Simulation summary

r²SCAN+rVV10 predicts that the reaction PhSH → S* + C6H5* + H* (in which further bonds part too; PhSH = benzenethiol) on bare Ru(0001) surface (1.01 nm² cell) has a Bader charge of the reacting Ru atom at the transition state of 0.12 e, a Bader charge of the reacting S atom at the transition state of -0.10 e and a Bader charge of the reacting C atom at the transition state of -0.18 e.